Simulation summary

1. C14 zirconium dialuminide, substitutional zinc on the aluminum site (Zn_Al) (site 1 of 2), substitution level 1/24: PET-OMat-S (machine-learned potential) substitution energy 0.06 eV
2. CdPb3Sn2S6 [Pm]: r²SCAN0 (remark: doubtful: it includes the strain energy of another functional's geometry) energy of mixing from Pb2SnS3 and Cd2SnS3 in the P21/m structure 21.19 meV/atom
3. Zr3WTiC5 [R3m, no. 160], substitutional hafnium on the zirconium site (Hf_Zr) (site 3 of 3), 16.7% Hf doping: r2SCAN density of states within about 0.4 eV of the Fermi level 0.218 states/eV per atom
4. TaNbVN3 [Amm2, no. 38]: r2SCAN energy of formation -1.32 eV/atom
5. WTiNb2O8 [Pm, no. 6]: PBEsol mean distance from Nb to its 6 nearest neighbours 2.040 Å
6. PtSeTe [P3m1, no. 156], substitutional chlorine on the selenium site (Cl_Se), substitution level 1/9: PBE+D3(BJ) density of states within about 0.4 eV of the Fermi level 0.353 states/eV per atom
7. ZnGa2S2Se2 [Cmm2], neutral Ga vacancy, 28-atom cell, from the pure elements: PBEsol (remark: doubtful: it includes the strain energy of another functional's geometry) defect formation energy 3.54 eV
8. D0c Pt3Al(101) surface, slab thickness = 4.5 Å: PBEsol density of states within about 0.2 eV of the Fermi level 0.876 states/eV per atom
9. IrPtSi2(001) surface [P21/m, no. 11], slab thickness = 6.1 Å: optB86b-vdW density of states within about 0.2 eV of the Fermi level 0.386 states/eV per atom
10. MnNiO2(110) surface [P4/mmm, no. 123], slab thickness = 6.5 Å: PBE (remark: not the ground state; doubtful) surface energy 0.43 J/m2
11. CoNi3Si8 [Pmmm, no. 47], neutral native cobalt interstitial (Co_i), 24-atom supercell: LAK density of states within about 0.4 eV of the Fermi level 0.154 states/eV per atom
12. NiS (nickel monosulfide) [Fm-3m, no. 225], (001) surface plane, slab thickness = 18.6 Å: PET-OMat-S (machine-learned potential) surface energy 0.20 J/m2